Simulation summary

Task: estimate the HSE06 on r2SCAN geometries result for a Ga atom (bonded to 4 O; 3.80 Å from the defect) at an O vacancy (charge 0; the missing O was bonded to 2 In, 1 Ga and 1 Zn; nearest metals Zn at 1.5 Å, In at 1.9 Å, Ga at 2.5 Å, In at 2.6 Å and Zn at 3.1 Å) in a-InGaZnO (In:Ga:Zn = 2:1:2) (remark: such values missed their lab check; a learned potential made the glass).
Answer: ⁷¹Ga NMR quadrupolar coupling parameter C_Q -15.7 MHz

Q: What does PBE0-D3(BJ) on r2SCAN+rVV10 geometries give for the reaction Si-N + NH3 → Si-NH2 + H-N of one molecule with one Si-N bond in H-containing amorphous SiBCN (8 at.% H, simulated as Si28B24N54C8H10) (cleavage of one typical 1.67 Å bond between the attacked Si (bonded to 3 N, 1 C) and N (bonded to 3 Si, at 124° and 140° to the cleaved bond)) (remark: barely checked against measurements; the glass is a bond-switching model; other bonds change too; this glass's gap and easiest reactions may be those of defects; probably about 0.2 eV too low, to judge by coupled cluster on molecules; the attacked bond doesn't fully break)?
A: The barrier height ΔE‡ relative to the infinitely separated molecule and glass is 3.77 eV and the ETS − E(lowest state of the molecule beside the bond) is 1.28 eV.

Q: What does PBE0-D3(BJ)/SMD//B3LYP-D4 give for H2PO4⁻-promoted hydrolytic scission of the Si–N bond of the Si3N4 model cluster Si(NH2)2(OH)-NHSiH3 in water (3 additional explicit water molecules, 1 M etchant, associative mechanism) (remark: this method missed its lab check; probably overstates the barrier, as another protonated group would leave first; ωB97M-V's Si-N barriers are far below those from measured etch rates)?
A: The overall free-energy barrier ΔG‡ (25 °C, largest climb from the reactants or any earlier minimum) is 48.1 kJ mol⁻¹ and the decadic logarithm of the Eyring–Polanyi rate per bond in s⁻¹ at 25 °C with etchant at 1 mol dm⁻³ is 4.4.

Task: estimate the RPBE ΔSCF on r2SCAN+rVV10 geometries result for a Br atom (bonded to 3 Cu of the surface) of reacted SiBr4 (split into Br3Si (on Cu) and Br (on Cu)) on bare Cu(111) slab (surface concentration Γ = 1.14 nm⁻²) (remark: its lab check passed, but had no case like this; other products may be lower).
Answer: Br 3d5/2 core-level binding energy (CLBE, Fermi-level reference, aligned to one measured peak) 68.82 eV

Q: What does DFT-r2SCAN give for Al on Ga's site in ZnInGaO4 (R3m)?
A: The Bader charge on Al for defect charge state q = 0 is 2.59 e.

Q: What does ωB97X-D3(BJ) give for the reactant complex for the gas-phase reaction of Si(CH3)3(OCH3) with Si(OH)(CH3)(OSiH3)2 to give Si(CH3)(OSiH3)2(OSi(CH3)3) and CH3OH (singlet; second reactant: a molecular model of a silanol beside a methyl; surface modeled: a low-k organosilicate)?
A: The r(H–O) for the bond made in the reaction is 1.78 Å and the Mayer bond order for the hydrogen–oxygen bond established in the course of the reaction is 0.07.

Task: estimate the r2SCAN on HSE06 geometries result for N on O's site next to N on O's site in alpha-quartz SiO2 (P3221) (charge +1, spin 1/2, about C1 symmetry, nucleus: N with 1 N at 1.38 Å and 2 Si at 1.85 to 1.86 Å, part of the defect, 1.38 Å from the atom with the most spin).
Answer: ¹⁴N NQCC 4.02 MHz and Voronoi spin population of the atom 0.447 electrons

Task: estimate the PBEsol on rescaled r2SCAN geometries (VASP) result for Al_Ge at the (111) extrinsic stacking fault in cubic Ge (Fd-3m) (q = 0, including its carrier, as in heavily doped material) (remark: not checked against measurements).
Answer: segregation energy at the site closest to the fault plane (negative = bound) -0.022 eV

Q: What does DFT-r2SCAN give for orthorhombic CuSiTi (Pnma) (r2SCAN cell and atomic positions, with c > a > b)?
A: The Sharvin conductance per unit area through the (001) plane is 0.340 ×10¹⁵ S/m², the Sharvin conductance per unit area through the (100) plane is 0.499 ×10¹⁵ S/m², the Sharvin conductance per unit area through the (010) plane is 0.352 ×10¹⁵ S/m², the Sharvin conductance per unit area through the (110) plane is 0.386 ×10¹⁵ S/m², the Sharvin conductance per unit area through the (101) plane is 0.458 ×10¹⁵ S/m² and the Sharvin conductance per unit area through the (011) plane is 0.354 ×10¹⁵ S/m².

Task: estimate the rev-vdW-DF2//r2SCAN+rVV10 result for the reaction Hf* + 4 F* + Hacac(g) → Hf vacancy + HfF3(acac)(g) + HF(g) at a top Hf atom (originally bonded to 6 F) on HfF4(100) facet (simulation cell with a 1.52 nm² cross-section parallel to the surface) (remark: r2SCAN+rVV10 missed its lab check on which materials etch).
Answer: energy change of the overall reaction per etched atom 2.52 eV

Task: estimate the r2SCAN+rVV10 with HSE06 band edges result for a Cl interstitial in rhombohedral GeTe (growth conditions chosen to minimise the dopant's formation energy, Cl chemical potential -1.42 eV referenced to the element) (remark: a lower state may be missing; the guest may have taken a host atom's site; not checked against measurements).
Answer: ΔEf(q = -1) with the Fermi energy at the VBM 2.13 eV and ΔHf (EF = E_VBM + Eg/2) 1.77 eV

Task: estimate the TASK on r2SCAN geometries result for 4H-SiC (P63mc) with As on 2.78% of the Si sites (1.3×10²¹ cm⁻³) (periodic array of neutral dopants, site beside 4 C (quasi-cubic), at the undoped r2SCAN lattice, site symmetry 3m, no spin-orbit coupling) (remark: not checked against measurements; another form is close in energy, and other methods may prefer it).
Answer: penetration of the Fermi level into the conduction band 0.393 eV

Task: estimate the DFT (LDA) result for tetragonal (P42/nmc) HfO2 with Eu on 12.5% of the cation sites and compensating vacancies on 3.12% of the O sites (stress-free, one quasi-random Hf28Eu4O62 cell) (remark: not checked against measurements; the tetragonal cell is distorted, and is tetragonal only on average).
Answer: tr(ε∞)/3 5.09

Task: estimate the DFT-r2SCAN result for an O atom (bonded to 2 In and 1 Zn; to 2 In and 2 Zn without the defect; 3.53 Å from the defect) at an O vacancy (charge +2; the missing O was bonded to 1 Ga and 2 Zn; nearest metals Zn at 2.4 Å, Zn at 2.5 Å, Ga at 2.7 Å, In at 2.9 Å and Ga at 3.4 Å) in a-InGaZnO (In:Ga:Zn = 5:1:3) (remark: such values missed their lab check; a learned potential made the glass).
Answer: ¹⁷O NMR quadrupolar coupling parameter C_Q 3.93 MHz and quadrupolar asymmetry 0.33

Task: estimate the r2SCAN on r2SCAN+rVV10 geometries result for a C atom (in C6H5S; bonded to H and 2 C, and to Co of the surface; C-C 1.43 to 1.44 Å, C-surface Co 2.04 Å; one of 2 alike) of reacted PhSH (split into C6H5S (on Co) and H (on Co)) on bare Co(0001) (coverage 1.19 per nm²) (remark: other products may be lower).
Answer: Q_Bader of C (ground state) -0.10 e, Bader charge of C with the core hole (hole charge included) -1.26 e and increase in the adsorbate's Bader electron population with the core hole (an overestimate of the charge transfer) 0.89

Task: estimate the DFT-r2SCAN result for a Ga atom (bonded to 5 O; 3.93 Å from the defect) at an O vacancy holding one H (charge -1; as H on metal; the missing O was bonded to 3 Ga; nearest metals Ga at 1.7 Å, Ga at 1.8 Å, Ga at 2.5 Å, Ga at 3.0 Å and Ga at 3.7 Å) in amorphous Ga2O3 (a-Ga2O3) (remark: not checked against measurements; a learned potential made the glass; metals trap two of the electrons, and in HSE06 such forms are almost never as stable as charge +1; without the cell's charged background, about 0.2 eV higher per unit of positive charge; with the core hole its sign may differ).
Answer: initial-state Ga 1s binding energy relative to the average for gallium in the defect-free film 0.23 eV and initial-state chemical shift of the Ga 1s XPS binding energy from the same atom's defect-free value -0.31 eV